Simulation summary

According to r2SCAN+SOC, the (110) surface of RhSn4 (Ccce) (11.1 Å film) (remark: doubtful: it includes the strain energy of another functional's geometry) has a surface energy of 0.7 J/m2.